We ran r²SCAN-L on a neutral Zn vacancy (site 3 of 7) in Zn7S5Te2 [Cm] (28-atom cell) (remark: doubtful: the moment doesn't fit the electron count, so bands are partly filled on this k-mesh) and found that its total spin moment m_s of the cell is 1.206 μ_B and its highest spin magnetic moment among all atomic sites is 0.258 μ_B.
When As2CuYb(100) surface [P4/nmm, no. 129] (9.7 Å thick layer) is calculated with PBEsol, the average DOS within approximately ±0.2 eV of the Fermi level is 1.363 states/eV per atom.
We ran PBEsol on CuZr8(100) surface [I4/mmm, no. 139] (18.9 Å thick layer) and found that its WF is 3.46 eV.
We ran rVV10 on a two-dimensional structure of PtS6V2 [C2/m, no. 12] (2L) and found that its WF is 5.67 eV.
When Br2Pd [P4_2/mnm, no. 136] is calculated with TM, the average DOS within approximately ±0.4 eV of the Fermi level is 0.525 states/eV per atom.
We ran r²SCAN on C2InSc4Sn [P-6m2, no. 187] and found that its average volume per atom is 18.4 Å³/atom.
When F5LuSr [C2/c, no. 15] is calculated with r²SCAN, the average nearest-neighbor distance around Lu (CN = 8) is 2.233 Å.
When Cu2LuO2SScSe [Imm2, no. 44] is calculated with optB88-vdW, the direction-averaged hole mass m_h (harmonic mean) is 0.634 m0.